First-principles data

Calculations on a bilayer of H-MoSTe (S-Mo-Te from the bottom) on WSe2 in AbA BcB stacking (stacking order: bottom → top, anions: uppercase, in-plane lattices: strained to match) with r2SCAN+rVV10 (remark: not checked against measurements) yield an interlayer spacing between the facing atomic planes of 3.104 Å, an electrostatic potential step (vacuum above minus below) of 1342.7 mV, an interlayer shear mode of rigid layers of 16.9 cm-1, an interlayer breathing mode of rigid layers of 27.9 cm-1 and an electron transfer from the lower layer to the upper of 6.11 ×10¹² cm⁻².
With r2SCAN+rVV10, we obtain for a bilayer of α-In2Se3 (fourfold side down) in AbBcA CaAbC stacking (sites lettered from the bottom, anions in capitals) (remark: rough, as the gap is nearly or fully closed; a layer's own planes slip at some shifts, so it may keep its form only by symmetry) an interlayer spacing between the facing atomic planes of 3.138 Å, an interlayer shear mode of rigid layers of 11.5 cm-1 and an interlayer breathing mode of rigid layers of 21.9 cm-1.
Calculations on an antiparallel bilayer of SnSe2 in AbC AcB stacking (under a vertical pressure of 4 GPa, sites lettered from the bottom, anions in capitals) with LDA (remark: not checked against measurements) yield an interlayer spacing between the facing atomic planes of 2.368 Å, an electrostatic potential step (vacuum above minus below) of 64.3 mV, an interlayer shear mode of rigid layers of 31.7 cm-1, an interlayer breathing mode of rigid layers of 52.0 cm-1 and a mean electrostatic potential at the upper layer's atoms minus the lower's of 72.4 mV.
With rev-vdW-DF2, we obtain for an antiparallel bilayer of WS2 in AbA BaB stacking (stacking listed bottom to top, anions in uppercase) (remark: not checked against measurements; sensitive to the choice of valence shells) an interlayer spacing between the facing atomic planes of 3.057 Å.
With LDA, we obtain for parallel-stacked bilayer H-MoTe$_2$ (AbA BcB) (vertical pressure P$_z$ = 0.5 GPa, site labels in bottom-up order, uppercase anions) (remark: not checked against measurements) an interlayer spacing between the facing atomic planes of 3.257 Å, an electrostatic potential step (vacuum above minus below) of -77.9 mV, an interlayer shear mode of rigid layers of 19.9 cm-1, an interlayer breathing mode of rigid layers of 28.4 cm-1, a splitting of the top two valence bands at K of 95 meV and a mean electrostatic potential at the upper layer's atoms minus the lower's of -72.3 mV.
With r2SCAN+rVV10, we obtain for a bilayer of WSSe (S-W-Se from the bottom) in AbA CaC stacking (stacking listed bottom to top, anions in uppercase) an interlayer spacing between the facing atomic planes of 3.232 Å, an interlayer shear mode of rigid layers of 14.1 cm-1 and an interlayer breathing mode of rigid layers of 26.4 cm-1.
Calculations on an antiparallel bilayer of InSe in AbbA BaaB stacking (stacking listed bottom to top, anions in uppercase) with optB86b-vdW (remark: not checked against measurements; sensitive to the choice of valence shells) yield an interlayer spacing between the facing atomic planes of 3.070 Å.
With optB86b-vdW, we obtain for a parallel-stacked BN bilayer with the top-layer anions directly above the bottom-layer cations (ε$_{xx}$ = ε$_{yy}$ = +2%, atomic planes listed from the bottom, A/B/C for anions and a/b/c for cations) (remark: not checked against measurements; sensitive to the choice of valence shells) an interlayer spacing between the facing atomic planes of 3.267 Å.